Calculations on Nb4Ga3 [P6/mmm, No. 191] (uniaxial [1-100] strain of +1%, laterally clamped) with AM05 yield a density of states within about 0.2 eV of the Fermi level of 0.857 states/eV per atom.
With DFT-PBEsol, we obtain for NaHg2LaP2 [P-3m1] a density of states within about 0.2 eV of the Fermi level of 0.277 states/eV per atom.
Calculations on Mg2LaAs2 [P-3m1] with mBEEF yield a density of states within about 0.2 eV of the Fermi level of 0.383 states/eV per atom.
With DFT (r2SCAN), we obtain for Ru5Au [P4/mmm, No. 123] (cell parameters taken from Pt5Au) a density of states within about 0.2 eV of the Fermi level of 1.199 states/eV per atom, a shear modulus (Hill average) of 80.03 GPa, a Young's modulus (Hill average) of 202.3 GPa, an elastic constant C11 of 326.0 GPa, an elastic constant C12 of 50.61 GPa and an elastic constant C13 of 88.57 GPa.
Calculations on CuAsSe [P21/m] with DFT (r2SCAN) yield a density of states within about 0.2 eV of the Fermi level of 0.553 states/eV per atom.
Calculations on MnPtP [P4/nmm] with DFT-PBEsol yield a density of states within about 0.2 eV of the Fermi level of 0.605 states/eV per atom, a spin polarisation near the Fermi level of -40.27 %, a largest spin moment on one atom of 2.163 μB, a magnetocrystalline anisotropy (positive for an easy axis) of -0.317 meV/atom, a magnetocrystalline anisotropy per volume (positive for an easy axis) of -3.745 MJ/m³ and an orbital moment of the most magnetic element of 0.015 μB.
With DFT (LDA), we obtain for Ti2Rh2In [P4/mbm, No. 127] (cell parameters taken from Ti2Co2In) a density of states within about 0.2 eV of the Fermi level of 0.639 states/eV per atom.
Calculations on La2Au3Al4Ge [P-4m2, No. 115] ([100] axis strained uniaxially by -2%) with HSE12+SOC yield a density of states within about 0.2 eV of the Fermi level of 0.288 states/eV per atom.